DFT results

Ga$_{3}$Sr$_{2}$Ge in Fmmm / DFT (r2SCAN) / atomic volume: 25.2 Å^3/atom